First-principles data

DFT-PBEsol run on Ca2MgS3 (No. 9) finished: computed direct band gap = 3.487 eV
RPA@r2SCAN run on gallium orthoniobate (No. 30) finished: energy relative to the C2/m phase = 8.68 meV/atom
DFT-PBEsol run on Hf2MnW3 (No. 166), using the Hf2Cr3Mn cell parameters (remark: without LO-TO splitting) finished: ω_max(Γ) = 422 cm⁻¹
hybrid DFT (HSE06) run on Ba4CdTe5 (No. 139) finished: lowest zone-centre optic mode frequency (negative when imaginary) = -86.65 cm⁻¹